{"compound": "monoclinic NiAg3In2", "space_group": "P2/m, monoclinic", "method": "PBEsol", "E_form [eV atom⁻¹]": -0.01}
{"compound": "orthorhombic PtPd2Ga", "space_group": "Fmmm, orthorhombic", "method": "PBEsol", "E_form [eV atom⁻¹]": -0.49}
{"compound": "orthorhombic ZrAgInAl", "space_group": "Pmmm, orthorhombic", "method": "LDA", "E_form [eV atom⁻¹]": -0.37}
{"compound": "LaAgTe2", "space_group": "P212121", "method": "PBEsol", "E_form [eV atom⁻¹]": -0.95}
{"compound": "Zr2S4Br3Cl", "space_group": "P1", "method": "rev-vdW-DF2", "remark": "doubtful: it includes the strain energy of another functional's geometry", "E_form [eV atom⁻¹]": -1.47}
{"compound": "trigonal SiC3", "space_group": "P31m, trigonal", "method": "PBEsol", "E_form [eV atom⁻¹]": 0.29}
{"compound": "In2Al2PSbAs2", "space_group": "Pm", "method": "PBEsol", "E_form [eV atom⁻¹]": -0.24}
{"compound": "tetragonal LaIrSb", "space_group": "I4_1md, tetragonal", "method": "r2SCAN", "E_form [eV atom⁻¹]": -0.97}
{"compound": "tetragonal MgAuCu2", "space_group": "I4/mmm, tetragonal", "method": "r2SCAN", "E_form [eV atom⁻¹]": -0.21}
{"compound": "rhombohedral LuScAsTe", "space_group": "R3m, rhombohedral", "method": "PET-OMat-S (machine-learned potential)", "E_form [eV atom⁻¹]": -1.31}
{"compound": "cubic MgPdCuGa", "space_group": "F-43m, cubic", "method": "r2SCAN", "E_form [eV atom⁻¹]": -0.43}
{"compound": "LiSr2AuO4", "space_group": "P4/mmm", "method": "r2SCAN+D4", "E_form [eV atom⁻¹]": -2.12}
{"compound": "rhombohedral In2Al3Sb5", "space_group": "R3m, rhombohedral", "method": "PET-OMat-S (machine-learned potential)", "E_form [eV atom⁻¹]": -0.12}
{"compound": "BaPt2As2", "space_group": "I4/mmm", "method": "SCAN+rVV10", "remark": "doubtful: it includes the strain energy of another functional's geometry", "E_form [eV atom⁻¹]": -0.91}
{"compound": "Nb3C2", "space_group": "P-3m1", "method": "r2SCAN", "E_form [eV atom⁻¹]": -0.62}
{"compound": "Lu2Ge2O7", "space_group": "C2/m", "method": "HSE06", "E_form [eV atom⁻¹]": -2.70}
{"compound": "AgCu2Al2", "space_group": "P3m1", "method": "AM05", "E_form [eV atom⁻¹]": -0.12}
{"compound": "orthorhombic ScZr2AgCu2Al3", "space_group": "Amm2, orthorhombic", "method": "AM05", "E_form [eV atom⁻¹]": -0.38}
{"compound": "NaMg2AlSe4", "space_group": "I-42m", "method": "r2SCAN", "E_form [eV atom⁻¹]": -1.34}
{"compound": "orthorhombic BiSbSe3", "space_group": "Pmn2_1, orthorhombic", "method": "SevenNet-0+D3(BJ) (machine-learned potential)", "E_form [eV atom⁻¹]": -0.35}
{"compound": "tetragonal BaLaMg2", "space_group": "P4/mmm, tetragonal", "method": "PBEsol", "E_form [eV atom⁻¹]": -0.02}
{"compound": "rhombohedral BaCaCuAl", "space_group": "R3m, rhombohedral", "method": "r2SCAN+rVV10", "E_form [eV atom⁻¹]": -0.11}
{"compound": "monoclinic Y2HfTiN2O4", "space_group": "C2, monoclinic", "method": "mBEEF", "E_form [eV atom⁻¹]": -3.02}
{"compound": "tetragonal V4WRu", "space_group": "P4/mmm, tetragonal", "method": "OFR2", "remark": "doubtful: it includes the strain energy of another functional's geometry", "E_form [eV atom⁻¹]": -0.23}